DFT results

We ran HSE12s on a (0 0 1)-oriented silver(I) tellurite surface [P2$_1$/c] (7.2 Å thick film) and found that its calculated min. direct gap is 3.674 eV.
When Al substituting for Ga (site 1 of 3) in Ca4MgGa3 [P4/mmm] (1 in 12) is calculated with hybrid DFT (HSE06), the substitution energy E$_{sub}$ is 0.5 eV.
When neutral antisite Pd on the Se sublattice ($\mathrm{Pd_{Se}}$) in a sheet of palladium(II) selenite (cell size N$_{atoms}$ = 40) is calculated with r²SCAN+rVV10 (remark: doubtful), the electron affinity is 4.7 eV.
We ran r²SCAN+D3(BJ) on W$_3$NbS$_7$Te [P3m1] and found that its DOS within ~0.4 eV of E$_F$ is 0.214 states/eV per atom.
When the (101) surface of Rh5Ni4 [I4/mmm] (9.9 Å film) is calculated with DFT (r2SCAN), the DOS within ~0.2 eV of E$_F$ is 1.277 states/eV per atom, the spin polarisation of the electronic states near the Fermi level is -34.46 % and the largest atomic spin magnetic moment is 1.044 μB.
We ran r²SCAN+SOC on Sb substituting for Mo (site 1 of 3) in WMo5N6 [R32] (1 in 20) and found that its DOS within ~0.4 eV of E$_F$ is 0.506 states/eV per atom.
When Y on the Cr site ($\mathrm{Y_{Cr}}$) in A15 RhCr$_3$ (1/24 substitution) is calculated with MS-PBEl (remark: doubtful), the DOS within ~0.4 eV of E$_F$ is 0.926 states/eV per atom, the spin polarisation of the electronic states near the Fermi level is 5.10 %, the total magnetic moment per cell is 17.69 μB and the largest atomic spin magnetic moment is 2.855 μB.
We ran mBEEF on a neutral missing Ni atom ($\mathrm{v_{Ni}}$) in NiCoTi$_2$Si$_2$ [Pmc2$_1$] (cell size N$_{atoms}$ = 24) (remark: doubtful: the average over energy may be far from the value at the Fermi level itself, and can even change the other way) and found that its DOS within ~0.4 eV of E$_F$ is 0.711 states/eV per atom.
We ran AM05 on a (0 0 1)-oriented ZnZr$_2$C surface [Cmcm] (9.1 Å thick film) and found that its workfunction is 3.3 eV.
When As on the O site ($\mathrm{As_{O}}$) in antifluorite dilithium oxide (1/16 substitution) is calculated with PBEsol+SOC, the total magnetic moment per cell is 0.979 μB, the largest atomic spin magnetic moment is 0.313 μB and the max. abs. orbital moment on a single atom is 0.169 μB.
We ran DFT (PBEsol) on neutral antisite I on the Cl sublattice ($\mathrm{I_{Cl}}$) in potassium iododichloride [R$\bar{3}$m] (pure-element reservoirs, 28-atom supercell) and found that its energy of formation is 0.5 eV.
We ran DFT (r2SCAN) on neutral antisite Sb on the As sublattice ($\mathrm{Sb_{As}}$) (site 1 of 4) in ordered GaAs$_{0.625}$Sb$_{0.375}$ [P$\bar{4}$] (cell size N$_{atoms}$ = 32) and found that its average outward relaxation of the first-neighbor shell around the defect is 0.123 Å and its max. displacement of host atoms is 0.124 Å.
We ran DFT (r2SCAN) on Al$_2$Pt$_2$MgCa [P$\bar{3}$m1] and found that its volume is 19 Å3/atom.
When Ni$_2$KTeSe [Cmcm] is calculated with HISS, the DOS within ~0.4 eV of E$_F$ is 0.286 states/eV per atom.
When a neutral Bi vacancy in Cs4Ag2PBi [Amm2] (32-atom cell, from the pure elements) is calculated with SOGGA (remark: doubtful: it includes the strain energy of another functional's geometry), the energy of formation is 2.8 eV.
When Ba2SiSe2S2 [P21/m] is calculated with hybrid DFT (HSE06), the average Se nearest-neighbor distance is 2.263 Å and the average S nearest-neighbor distance is 2.121 Å.
We ran hybrid DFT (HSE06) on the (11-20) surface of RbScGeCl6 [P312] (6.7 Å film) and found that its electron affinity is 2.9 eV.
When a neutral missing Hf atom ($\mathrm{v_{Hf}}$) in In$_2$Hf [P4/mmm] (24-atom cell, Hf-rich growth conditions) is calculated with MACE-MPA-0 (machine-learned potential), the energy of formation is 1.2 eV.
When a (11$\bar{2}$0)-oriented Nb$_3$TiCN$_3$ surface [R3m] (4.6 Å thick film) is calculated with DFT (r2SCAN), the γ$_{surf}$ is 2.8 J/m².
When Hf$_2$S$_2$TeSe [Imm2] is calculated with PET-MAD-S 1.6 (machine-learned potential), the volume is 26 Å3/atom.
When the (110) surface of Y5RhAu4 [P4/mmm] (7.5 Å film) is calculated with HISS, the DOS within ~0.2 eV of E$_F$ is 0.592 states/eV per atom.
When Sc8Ag3AuHg2Al2 [Cm] is calculated with DFT (r2SCAN), the density is 6.860 g cm⁻³, the mean nearest-neighbor separation is 2.894 Å, the a-axis lattice constant is 16.18 Å, the lattice parameter b is 4.843 Å, the unit-cell edge length c is 8.377 Å and the lattice angle β of the conventional cell is 100.1 degrees.
When La on the Sr site ($\mathrm{La_{Sr}}$) in W$_2$CuSrO$_8$ [P$\bar{1}$] (1/4 substitution) is calculated with DFT (PBEsol) (remark: doubtful: two programs disagree under PBEsol), the total magnetic moment per cell is 3 μB.
We ran OFR2 on Ni$_4$La$_2$P$_3$ [I$\bar{4}$m2] and found that its DOS within ~0.4 eV of E$_F$ is 0.403 states/eV per atom.